First-principles data

With PBE0-D3(BJ)//ωB97X-D3(BJ), we obtain for the gas-phase DEA pathway of InH₂(NH₂) with InH₂⁻ as the ionic fragment and NH₂ as the neutral fragment (remark: not checked against measurements) a 0 K thermochemical threshold energy of 1.84 eV.
With r2SCAN+rVV10, we obtain for a full inhibitor layer of ethanethiol (bound by EtSH → C2H5S* + ½ H2) on clean Cu(111) (inhibitor coverage 6.1 nm⁻² (molecules), 1.48 nm² cell) an average S-Cu bond length to the surface of 2.32 Å, a Bader charge of the largest adsorbed moiety of a molecule, averaged over the molecules of -0.41 e and a Δμz of the cell relative to the uninhibited surface, with z along the outward normal and positive meaning positive end outward of 1.44 e Å.
Calculations on an O atom (bonded to 2 Ga and 1 Zn; 3.31 Å from the defect) at an O vacancy holding one H (charge -1; as H on metal; the missing O was bonded to 2 Ga and 1 Zn; nearest metals Ga at 1.4 Å, Zn at 1.5 Å, Ga at 2.1 Å, Zn at 3.1 Å and Ga at 3.3 Å) in amorphous Ga-Zn-O with Ga:Zn = 2:1 with r2SCAN (remark: such values missed their lab check; a learned potential made the glass; metals trap two of the electrons, and in HSE06 such forms are almost never as stable as charge +1) yield a ¹⁷O QCC (C_Q) of 4.29 MHz and an asymmetry parameter η of the electric field gradient tensor of 0.37.
Calculations on the surface step Mo(OH)Cl₄* + H* → MoCl₄* + H₂O* on the (110) face of molybdenum with harmonic transition-state theory on optB88-vdW//rev-vdW-DF2 (remark: the same calculation in rev-vdW-DF2 missed its lab check on barriers; only an estimate, as no saddle converged) yield a 200 °C forward rate constant per site at unit coverages, log10(k/s⁻¹) of 5.4, a 300 °C forward rate constant per site at unit coverages, log10(k/s⁻¹) of 7.0, a 400 °C forward rate constant per site at unit coverages, log10(k/s⁻¹) of 8.1 and a log₁₀(k_−1/s⁻¹), reverse step, per site with θ = 1 for each reacting adsorbate, T = 300 °C of 9.8.
With optB88-vdW//rev-vdW-DF2, we obtain for the (101̄1) surface plane of palladium silicide (P6̄2m, hexagonal) (outer planes as cut: Pd/Si/PdSi/Si at depths of 0.0/0.2/0.7/1.2 Å) (remark: not checked against measurements) a workfunction of 4.85 eV. In the lab, Pd2Si (P-62m) shows a work function of 5.1 eV.
Calculations on the reaction of F⁻ with the SiH(SiH₃)₂–Cl cluster model of halogen-etched Si that breaks the Si–Cl bond in water (plus 3 explicit H2O, etchant conc. 1 M, proceeding associatively) with LC-ωPBE-D3(BJ)/SMD//B3LYP-D4 (remark: this method missed its lab check) yield a ΔGRC relative to isolated reactants (T = 25 °C) of 36.6 kJ mol⁻¹, a ΔG(INT) vs. separated reactants (adduct, 25 °C) of -18.4 kJ mol⁻¹ and a G_rel of the product complex (25 °C, reference: infinitely separated reactants) of -23.6 kJ mol⁻¹.
Calculations on the reaction Al(C2H5)I* → Al(C2H5)* + I* on Al-terminated θ-CuAl2(001) with optB88-vdW//rev-vdW-DF2 (remark: this method puts whole depositions too far uphill) yield a reaction energy for separately adsorbed reactants and products of 0.30 eV.
Calculations on the transition state for the protolysis reaction TaCl₅ + CH₃CH(CH₃)OH → Ta(CH₃CH(CH₃)O)Cl₄ + HCl in the gas phase (on the singlet surface) with ωB97X-D3(BJ) yield a r_Ta–Cl (breaking bond) of 2.71 Å, an order of the breaking tantalum-chlorine bond from Mayer analysis of 0.46, a r_H–O (breaking bond) of 1.39 Å, an order of the breaking hydrogen-oxygen bond from Mayer analysis of 0.23, a distance between the Ta and O atoms of the bond being made of 1.98 Å and a MBO of the forming Ta–O bond of 0.85.
With r2SCAN+rVV10, we obtain for a surface Co atom (bonded to 9 Co, and to O of the adsorbate; 0.1 Å above the adsorbate-free surface's top heavy atom; one of 4 alike) beside intact adsorbed MoO2Cl2 on clean Co(0001) (adsorbed at a surface density of 1.19 × 10¹⁴ per cm²) (remark: partly dissociated, with a bond stretched by over 18%; at best metastable, as a reacted form is lower) a length of the shortest cobalt–cobalt bond of 2.44 Å, a largest bond length d(Co–Co) of 2.52 Å and a distance from surface Co to the bonded O atom of the adsorbate of 2.08 Å.
With ωB97M-V//r2SCAN+rVV10, we obtain for the etch reaction SnF4(s) + 2 Hhfac(g) → SnF2(hfac)2(g) + 2 HF(g) of SnF₄ (bulk) (I4/mmm) (remark: only r2SCAN+rVV10 has a lab check's verdict) an energy change of the overall reaction per etched atom of 1.17 eV.
Calculations on silicon carbide (P6₃mc, hexagonal) (4H structure, tensile strain applied along [0001], other strain components free to relax) with r2SCAN yield a volume strain εV in tension at ε = 15% of 14.1 %, a volume strain εV in tension at ε = 16.2% of 15.4 % and a volume strain εV in tension at ε = 17.5% of 16.7 %.
With r2SCAN, we obtain for a Zn atom (bonded to 4 O; 3.40 Å from the defect) at an O vacancy (charge +2; the missing O was bonded to 1 In and 3 Zn; nearest metals Zn at 2.4 Å, Zn at 2.4 Å, Zn at 2.4 Å, In at 2.6 Å and Zn at 3.1 Å) in amorphous phase of In-Ga-Zn-O with 1:1:4 cation stoichiometry (remark: such values missed their lab check; a learned potential made the glass; includes a lasting rearrangement of the glass) a ⁶⁷Zn C_Q of 19.9 MHz and an asymmetry parameter η of the electric field gradient tensor of 0.25.